Relaxed structures from a DFT study of the reaction Cl* + SiH3* → SiH3Cl (ligand's removal by a reducing agent's fragment; following SiH3Cl → SiH3* + Cl*; the grafted Si is bonded to three Cu of the surface) on bare Cu(111)

They can include metastable forms and reference structures, such as a clean host or a free molecule. Learned potentials proposed many of the starting structures, and made any amorphous part.

A slab (ClCu64H3Si), relaxed in r2SCAN+rVV10 with the first 32 atoms held:
69
Lattice="10.07 0 0 -5.035 8.7209 0 0 0 22.5" pbc="T T F"
Cu 0 1.454 6
Cu 2.518 1.454 6
Cu 5.035 1.454 6
Cu 7.553 1.454 6
Cu -1.259 3.634 6
Cu 1.259 3.634 6
Cu 3.776 3.634 6
Cu 6.294 3.634 6
Cu -2.517 5.814 6
Cu 0 5.814 6
Cu 2.517 5.814 6
Cu 5.035 5.814 6
Cu -3.776 7.994 6
Cu -1.259 7.994 6
Cu 1.259 7.994 6
Cu 3.776 7.994 6
Cu 1.259 0.727 8.056
Cu 3.776 0.727 8.056
Cu 6.294 0.727 8.056
Cu 8.811 0.727 8.056
Cu 0 2.907 8.056
Cu 2.517 2.907 8.056
Cu 5.035 2.907 8.056
Cu 7.552 2.907 8.056
Cu -1.259 5.087 8.056
Cu 1.259 5.087 8.056
Cu 3.776 5.087 8.056
Cu 6.294 5.087 8.056
Cu -2.518 7.267 8.056
Cu 0 7.267 8.056
Cu 2.518 7.267 8.056
Cu 5.035 7.267 8.056
Cu 2.512 0.009 10.097
Cu 5.027 0.019 10.112
Cu 7.549 0.005 10.104
Cu 10.054 0.009 10.117
Cu 1.242 2.178 10.121
Cu 3.779 2.181 10.095
Cu 8.805 2.18 10.104
Cu -0.001 4.364 10.081
Cu 2.526 4.355 10.085
Cu 5.036 4.357 10.095
Cu 7.531 4.358 10.112
Cu -1.261 6.541 10.083
Cu 1.254 6.539 10.081
Cu 6.283 6.541 10.097
Cu 3.77 6.556 10.121
Cu 6.285 2.185 10.163
Cu 2.499 1.455 12.126
Cu 7.534 1.463 12.141
Cu -1.242 3.676 12.096
Cu 1.252 3.655 12.119
Cu 3.738 3.655 12.136
Cu -2.511 5.845 12.124
Cu -0.004 5.816 12.127
Cu 2.496 5.809 12.119
Cu 5.024 5.829 12.126
Cu -3.762 7.985 12.115
Cu -1.282 7.973 12.124
Cu 1.23 7.958 12.096
Cu 4.991 1.388 12.217
Cu 0.032 1.485 12.188
Cu 6.328 3.704 12.217
Cu 3.765 7.95 12.189
Cl 8.768 0.752 14.015
H 5.192 1.437 14.003
Si 4.904 2.981 13.984
H 6.383 3.507 14.004
H 4.397 3.274 15.347

A slab (ClCu64H3Si), relaxed in r2SCAN+rVV10 with the first 32 atoms held:
69
Lattice="10.07 0 0 -5.035 8.7209 0 0 0 22.5" pbc="T T F"
Cu 0 1.454 6
Cu 2.518 1.454 6
Cu 5.035 1.454 6
Cu 7.553 1.454 6
Cu -1.259 3.634 6
Cu 1.259 3.634 6
Cu 3.776 3.634 6
Cu 6.294 3.634 6
Cu -2.517 5.814 6
Cu 0 5.814 6
Cu 2.517 5.814 6
Cu 5.035 5.814 6
Cu -3.776 7.994 6
Cu -1.259 7.994 6
Cu 1.259 7.994 6
Cu 3.776 7.994 6
Cu 1.259 0.727 8.056
Cu 3.776 0.727 8.056
Cu 6.294 0.727 8.056
Cu 8.811 0.727 8.056
Cu 0 2.907 8.056
Cu 2.517 2.907 8.056
Cu 5.035 2.907 8.056
Cu 7.552 2.907 8.056
Cu -1.259 5.087 8.056
Cu 1.259 5.087 8.056
Cu 3.776 5.087 8.056
Cu 6.294 5.087 8.056
Cu -2.518 7.267 8.056
Cu 0 7.267 8.056
Cu 2.518 7.267 8.056
Cu 5.035 7.267 8.056
Cu 2.513 0.002 10.089
Cu 5.044 0.002 10.105
Cu 7.547 0.006 10.106
Cu 10.048 -0.001 10.103
Cu 1.253 2.187 10.09
Cu 3.768 2.188 10.089
Cu 6.297 2.196 10.134
Cu 8.799 2.195 10.132
Cu -0.016 4.365 10.104
Cu 2.51 4.371 10.073
Cu 5.04 4.365 10.107
Cu 7.546 4.352 10.137
Cu -3.774 6.542 10.088
Cu -1.273 6.545 10.089
Cu 1.251 6.56 10.112
Cu 3.771 6.558 10.112
Cu 0.042 1.459 12.105
Cu 2.508 1.456 12.133
Cu 4.976 1.461 12.107
Cu 7.543 1.47 12.142
Cu 1.278 3.638 12.117
Cu 3.738 3.639 12.117
Cu -0.005 5.834 12.122
Cu 2.507 5.791 12.109
Cu 5.021 5.832 12.125
Cu -2.526 5.857 12.141
Cu -3.771 8.008 12.118
Cu -1.28 8.008 12.12
Cu -1.192 3.634 12.217
Cu 6.209 3.633 12.22
Cu 1.217 7.987 12.184
Cu 3.803 7.985 12.183
Cl 7.553 0.05 14.026
H -1.334 3.487 13.997
H 6.353 3.486 13.991
Si -2.524 4.512 13.982
H -2.531 5.076 15.353

A slab (ClCu64H3Si), relaxed in r2SCAN+rVV10 with the first 32 atoms held:
69
Lattice="10.07 0 0 -5.035 8.7209 0 0 0 22.5" pbc="T T F"
Cu 0 1.454 6
Cu 2.518 1.454 6
Cu 5.035 1.454 6
Cu 7.552 1.454 6
Cu -1.259 3.634 6
Cu 1.259 3.634 6
Cu 3.776 3.634 6
Cu 6.294 3.634 6
Cu -2.518 5.814 6
Cu 0 5.814 6
Cu 2.518 5.814 6
Cu 5.035 5.814 6
Cu -3.776 7.994 6
Cu -1.259 7.994 6
Cu 1.259 7.994 6
Cu 3.776 7.994 6
Cu 1.259 0.727 8.056
Cu 3.776 0.727 8.056
Cu 6.294 0.727 8.056
Cu 8.811 0.727 8.056
Cu 0 2.907 8.056
Cu 2.518 2.907 8.056
Cu 5.035 2.907 8.056
Cu 7.552 2.907 8.056
Cu -1.259 5.087 8.056
Cu 1.259 5.087 8.056
Cu 3.776 5.087 8.056
Cu 6.294 5.087 8.056
Cu -2.518 7.267 8.056
Cu 0 7.267 8.056
Cu 2.518 7.267 8.056
Cu 5.035 7.267 8.056
Cu 2.513 0.005 10.088
Cu 5.038 0.007 10.104
Cu 7.537 0.007 10.104
Cu 10.061 0.005 10.087
Cu 1.252 2.188 10.085
Cu 3.787 2.172 10.116
Cu 6.287 2.193 10.134
Cu 8.788 2.172 10.115
Cu -0.004 4.363 10.082
Cu 2.508 4.361 10.081
Cu 5.029 4.363 10.092
Cu 7.545 4.362 10.092
Cu -1.28 6.533 10.109
Cu 3.784 6.531 10.108
Cu 6.286 6.543 10.092
Cu 1.253 6.565 10.108
Cu 0.009 1.461 12.121
Cu 2.491 1.462 12.125
Cu -1.247 3.647 12.11
Cu 1.249 3.638 12.124
Cu 3.746 3.647 12.113
Cu -0.012 5.803 12.111
Cu 2.512 5.802 12.111
Cu -3.785 8.015 12.119
Cu -1.297 7.988 12.095
Cu 3.797 7.986 12.094
Cu 4.977 1.482 12.178
Cu 7.592 1.48 12.174
Cu 6.284 3.684 12.164
Cu -2.532 5.822 12.185
Cu 5.032 5.821 12.187
Cu 1.251 7.943 12.172
Cl 6.283 0.721 13.99
Si 6.285 5.112 14.201
H 6.289 3.706 14.713
H -2.581 5.779 14.784
H 5.092 5.78 14.807

A slab (ClCu64H3Si), relaxed in r2SCAN+rVV10 with the first 32 atoms held:
69
Lattice="10.07 0 0 -5.035 8.7209 0 0 0 22.5" pbc="T T F"
Cu 0 1.454 6
Cu 2.518 1.454 6
Cu 5.035 1.454 6
Cu 7.553 1.454 6
Cu -1.259 3.634 6
Cu 1.259 3.634 6
Cu 3.776 3.634 6
Cu 6.294 3.634 6
Cu -2.517 5.814 6
Cu 0 5.814 6
Cu 2.517 5.814 6
Cu 5.035 5.814 6
Cu -3.776 7.994 6
Cu -1.259 7.994 6
Cu 1.259 7.994 6
Cu 3.776 7.994 6
Cu 1.259 0.727 8.056
Cu 3.776 0.727 8.056
Cu 6.294 0.727 8.056
Cu 8.811 0.727 8.056
Cu 0 2.907 8.056
Cu 2.517 2.907 8.056
Cu 5.035 2.907 8.056
Cu 7.552 2.907 8.056
Cu -1.259 5.087 8.056
Cu 1.259 5.087 8.056
Cu 3.776 5.087 8.056
Cu 6.294 5.087 8.056
Cu -2.518 7.267 8.056
Cu 0 7.267 8.056
Cu 2.518 7.267 8.056
Cu 5.035 7.267 8.056
Cu 2.517 0.002 10.088
Cu 5.032 0.001 10.085
Cu 7.545 0.022 10.113
Cu 10.064 0.001 10.09
Cu 1.257 2.189 10.097
Cu 3.768 2.202 10.103
Cu 6.291 2.187 10.106
Cu 8.797 2.187 10.117
Cu -0.018 4.355 10.126
Cu 2.504 4.363 10.064
Cu 5.04 4.367 10.138
Cu 7.545 4.359 10.111
Cu -1.26 6.547 10.084
Cu 1.272 6.531 10.099
Cu 3.774 6.531 10.109
Cu 6.269 6.533 10.121
Cu 0.019 1.44 12.113
Cu 4.997 1.435 12.098
Cu 2.507 1.452 12.132
Cu 1.249 3.627 12.136
Cu -0.002 5.83 12.122
Cu -2.497 5.855 12.099
Cu -3.769 8.021 12.124
Cu -1.26 8.002 12.129
Cu 1.247 7.98 12.115
Cu 3.77 8.002 12.104
Cu 7.542 1.405 12.186
Cu 3.722 3.637 12.157
Cu 6.254 3.642 12.153
Cu -1.226 3.66 12.19
Cu 2.496 5.789 12.161
Cu 5.06 5.857 12.245
Cl 7.507 2.924 14.007
H 5.141 5.878 14.025
Si 3.808 5.04 14.113
H 2.914 5.909 14.93
H 4.194 3.889 14.977
